Calculated properties

Calculations on AlGa3BAs5 [R3m] with PBEsol+D3 (remark: doubtful: it includes the strain energy of another functional's geometry) yield an energy of mixing from Ga4BAs5 and Al4BAs5 in the R3m structure of 7.522 meV/atom.

Calculations on Ga3Al5B2As10 [R3m] with HSEsol (remark: doubtful: it includes the strain energy of another functional's geometry) yield an energy of mixing from Ga4BAs5 and Al4BAs5 in the R3m structure of 0.540 meV/atom.